r2SCAN meta-GGA gives Zn2Pt3Ba (space group P6/mmm) a total magnetic moment per atom of 0.0 μB/atom.
r2SCAN meta-GGA predicts that SnCd4Li5Sb3 (space group P-42m) has a total magnetic moment per atom of 0.0 μB/atom.
r2SCAN meta-GGA predicts that LuLiF4 (space group P-42c) has a total magnetic moment per atom of 0.0 μB/atom.
r2SCAN meta-GGA gives Ti2SiO5 (space group I41/amd) a total magnetic moment per atom of 0.0 μB/atom.
r2SCAN meta-GGA predicts that MoO3 (space group P212121) has a total magnetic moment per atom of 0.0 μB/atom.
HSE06 hybrid DFT gives AlBe2PN4 (space group I-42m) a total magnetic moment per atom of 0.0 μB/atom.
r2SCAN meta-GGA predicts that IrNi4Ta2 (space group C2/m) has a total magnetic moment per atom of 0.0 μB/atom.
r2SCAN meta-GGA gives ZnY2BaTe5 (space group I4/mcm) a total magnetic moment per atom of 0.0 μB/atom.
r2SCAN meta-GGA gives MoGaInO6 (space group P321) a total magnetic moment per atom of 0.0 μB/atom.
HSE06 hybrid DFT gives HfSi (space group F-43m) a total magnetic moment per atom of 0.0 μB/atom.
DFT (PBEsol) gives Li5Ge4 (space group Amm2) a total magnetic moment per atom of 0.0 μB/atom.
r2SCAN meta-GGA gives In4Au6Ba (space group P-6) a total magnetic moment per atom of 0.0 μB/atom.
r2SCAN meta-GGA predicts that InTi6Sb (space group Pm-3) has a total magnetic moment per atom of 0.9 μB/atom.
r²SCAN+U predicts that Mo2Al2BiLaO12 (space group Pc) has a total magnetic moment per atom of 0.0 μB/atom.
r2SCAN meta-GGA predicts that Si3Te5Se (space group P21/c) has a total magnetic moment per atom of 0.0 μB/atom.
DFT-LDA predicts that Er7In9O24 (space group R-3) (remark: 4f moments left out) has a total magnetic moment per atom of 0.0 μB/atom.
r2SCAN meta-GGA gives ReWCaKO8 (space group I-4) a total magnetic moment per atom of 0.0 μB/atom.
r2SCAN meta-GGA gives FrH (space group P63/mmc) a total magnetic moment per atom of 0.0 μB/atom.
HSE06 hybrid DFT gives ScAgTe2 (space group P63mc) a total magnetic moment per atom of 0.0 μB/atom.
r²SCANh predicts that rutile SnO2 (space group P42/mnm) has a total magnetic moment per atom of 0.0 μB/atom.
r²SCAN+rVV10 predicts that Mg5Zn2Se7 (space group P3m1) has a total magnetic moment per atom of 0.0 μB/atom.
r²SCAN+rVV10 predicts that Mn5HgTl2Rb2Te8 (space group Pba2) has a total magnetic moment per atom of 0.0 μB/atom.
r²SCAN+rVV10 gives BaSn2P2 (space group R-3m) a total magnetic moment per atom of 0.0 μB/atom.
r²SCAN+rVV10 gives HgTaSe2 (space group P-6m2) (remark: the magnetic order is undecided) a total magnetic moment per atom of 0.2 μB/atom.